| compound | space group | theory | result |
|---|---|---|---|
| HP-potassium triborate | C2/c | r2SCAN meta-GGA | rms displacement at 298 K (K, a) 0.130 Å; rms displacement at 298 K (K, b) 0.129 Å; rms displacement at 298 K (K, c) 0.133 Å; rms displacement at 298 K (B, a) 0.077 Å; rms displacement at 298 K (B, b) 0.069 Å; rms displacement at 298 K (B, c) 0.073 Å |
| Sr₃CuIrO₆ | C2/c | r2SCAN meta-GGA | rms displacement at 298 K (Sr, a) 0.078 Å; rms displacement at 298 K (Sr, b) 0.079 Å; rms displacement at 298 K (Sr, c) 0.075 Å; rms displacement at 298 K (Cu, a) 0.072 Å; rms displacement at 298 K (Cu, b) 0.090 Å; rms displacement at 298 K (Cu, c) 0.072 Å |
| Mg2MnF6 | P-31m | r2SCAN+U | rms displacement at 298 K (Mg, c) 0.094 Å; rms displacement at 298 K (Mg, perpendicular to c) 0.077 Å; rms displacement at 298 K (Mn, c) 0.078 Å; rms displacement at 298 K (Mn, perpendicular to c) 0.082 Å; rms displacement at 298 K (F, c) 0.101 Å; rms displacement at 298 K (F, perpendicular to c) 0.094 Å |
| alpha-ZrSi | Pnma | r2SCAN meta-GGA | rms displacement at 298 K (Zr, a) 0.059 Å; rms displacement at 298 K (Zr, b) 0.059 Å; rms displacement at 298 K (Zr, c) 0.057 Å; rms displacement at 298 K (Si, a) 0.066 Å; rms displacement at 298 K (Si, b) 0.062 Å; rms displacement at 298 K (Si, c) 0.065 Å |